First-principles data

Formula & Case & Theory & Remark & Result \\
\hline
amorphous InGaZnO4 with 6.9 OH per nm² & O atom (in C2H7O3Sn; bonded to C and Sn, and to Zn of the surface; accepting an H bond from O) of the adsorbed product of the step O-Sn(OMe)3* + H2O → O-Sn(OH)(OMe)2* + MeOH (earlier: Sn(OMe)4 monomer binds at O-H and loses OMe as MeOH), coverage 0.86 per nm² & r²SCAN ΔSCF on r²SCAN+rVV10 geometries & not checked against measurements; one small patch, and a learned potential made the glass; the surface is metastable, as it has a lower form; the product may have lower forms & core-level O 1s binding-energy shift (relative to O bonded to C and Sn in gaseous Sn(OMe)4) -0.82 eV; initial-state part of the O 1s shift (relative to O bonded to C and Sn in gaseous Sn(OMe)4) 0.31 eV; final-state (screening) part of the O 1s shift (relative to O bonded to C and Sn in gaseous Sn(OMe)4) -1.13 eV \\
hafnon (HfO$_{4}$Si) & F$_{O}$–La$_{Hf}$ center, charge 0, atom: O with 1 Si at 1.60 Å, 1 Hf at 2.15 Å and 1 La at 2.30 Å, 2.3 Å from the defect & r²SCAN ΔSCF & such values missed their lab check & ΔE$_{B}$(O 1s) relative to the perfect crystal -0.43 eV; initial-state term of ΔE$_{B}$(O 1s) (defective minus perfect crystal) -0.49 eV; screening contribution to the O 1s binding-energy shift with respect to the pristine crystal 0.06 eV \\
Al$_{2}$O$_{3}$-on-Al$_{0.25}$Ga$_{0.75}$N heterostructure with (0001) substrate orientation & O atom (bonded to 3 Al at 1.74 to 1.85 Å; 2.9 Å from the defect's centre; 1.3 Å into the amorphous Al2O3 from the interface at the N face (000-1) of Al0.25Ga0.75N) at an N dangling bond (backed by two Ga and one Al) with S in place of the N (charge 0; 0.6 Å into the Al0.25Ga0.75N from the interface at the N face (000-1) of Al0.25Ga0.75N) in a stack & HSE06 ΔSCF & atoms' shifts narrowly missed their lab check; one small model of the interface; the glass has partly ordered & O 1s binding energy shift relative to the average inside the defect-free amorphous Al$_{2}$O$_{3}$ 0.40 eV \\
amorphous indium gallium oxide with an atomic In:Ga ratio of 2:1 & O atom (neighbours Ga at 1.94 Å (which has 5 O), In at 2.13 Å (6 O), In at 2.23 Å (6 O), In at 2.27 Å (6 O)), quenched, defect-free, sample ID 3 & r²SCAN ΔSCF & not checked against measurements; a learned potential made the glass & XPS chemical shift ΔE$_{b}$ of the O 1s level relative to its mean in the defect-free film 0.29 eV \\
amorphous multicomponent oxide with In, Ga and Zn cations in a mole ratio of 1:1:4 & O atom (neighbours Zn at 1.94 Å (which has 4 O), Zn at 1.98 Å (4 O), Zn at 2.01 Å (4 O), Zn at 2.17 Å (5 O); 2.06 Å from the defect) at an O vacancy (charge +2; the missing O was bonded to 4 Zn; nearest metals Zn at 1.9 Å, Zn at 2.0 Å, Zn at 2.2 Å, Zn at 2.5 Å and Zn at 3.4 Å) & LAK ΔSCF on r²SCAN geometries & not checked against measurements; a learned potential made the glass; includes a lasting rearrangement of the glass; without the cell's charged background, about 0.2 eV higher per unit of positive charge & XPS chemical shift ΔE$_{b}$ of the O 1s level relative to its mean in the defect-free film -0.03 eV \\
bilayer of a-Al$_{2}$O$_{3}$ on top of a-InGaZn$_{4}$O$_{7}$ & O atom (bonded to 3 In at 2.06 to 2.33 Å; 2.1 Å from the defect's centre; 2.5 Å into the amorphous InGaZn4O7 from the interface) at an O vacancy (charge +2; 1.4 Å into the amorphous InGaZn4O7 from the interface) in a stack & PBEsol ΔSCF on HSE06 geometries & atoms' shifts narrowly missed their lab check; one small model of the interface & O 1s core-level shift (CLS) referenced to the same atom in the defect-free cell 0.71 eV; O 1s chemical shift due to initial-state effects, relative to the same atom in the defect-free system 0.78 eV; O 1s chemical shift due to final-state effects, relative to the same atom in the defect-free system -0.07 eV \\
SiO$_{2}$(101) (α-cristobalite, single SiOH: 4.9 nm⁻²) & O atom (in C9H24N3O3Zr; bonded to 2 O) of the adsorbed product of the step O-Zr(NEtMe)3* + O3 → O-Zr(NEtMe)2(NMeCHMe-OOOH)* (earlier: Zr(NEtMe)4 binds at O-H and loses NEtMe as HNEtMe), adsorption density 0.61 nm⁻² & HSE06 ΔSCF on r²SCAN+rVV10 geometries & not checked against measurements; the product may have lower forms; less sure, as electrons probably drifted into a level that the hole pulls down & O 1s chemical shift relative to O with 2 O neighbors in gas-phase O$_{3}$ -6.84 eV \\
c-In$_{2}$O$_{3}$ & Ga$_{In}$–N$_{O}$ center, charge +1, on the In site with 6 O at 2.13 to 2.23 Å, atom: O with 1 N at 1.56 Å and 2 In at 2.23 to 2.26 Å, 1.6 Å from the defect & r²SCAN ΔSCF & such values missed their lab check & ΔE$_{B}$(O 1s) relative to the perfect crystal 1.40 eV; initial-state term of ΔE$_{B}$(O 1s) (defective minus perfect crystal) 1.41 eV; screening contribution to the O 1s binding-energy shift with respect to the pristine crystal -0.01 eV \\